Calculated properties

Within r2SCAN+rVV10, ordered Sn₀.₂₅Si₀.₁₂₅Ge₀.₆₂₅ (space group Cm) (+3% (001) biaxial strain) is found to have a theoretical band gap of 0.00 eV. Ga₂Se₂S (space group Cm) was studied in PBE0+SOC, where its theoretical smallest direct gap equals 2.442 eV.